Simulation summary

crystal  symmetry  system  functional  remark  result
Sn2STeSe2  Cm  -  HSE06+D3(BJ)  without LO-TO splitting  maximum zone-center phonon frequency (no LO-TO splitting) 360 cm-1
NaYW2O8  I-4  -  DFT-r2SCAN  doubtful  hole eff. mass (directional harmonic avg.) 2.193 m0
beta-trigermanium tetranitride  P63/m  -2% biaxial strain in the (10-10) plane  rMS-RPBEl  -  calculated E_gap 2.58 eV
HfMo3S6Te2  P3m1  -  rVV10  -  atomic volume 21.3 Å^3/atom